DFT results

Formula; Symmetry; System; Method; c-axis length [Å]; Mass per unit volume [g/cc]; Mean NN distance [Å]; Smallest first-neighbour distance of barium [Å]; Distance from barium to the furthest atom in its first coordination sphere [Å]; out-of-plane strain ε_⊥ for the (101̄0) orientation [%]
rhombohedral B₂BaO₆Pb; R3̄, #148; (101̄0)-plane biaxial strain: +3%; DFT (r2SCAN); 18.75; 5.405; 1.593; 2.730; 2.779; -2.490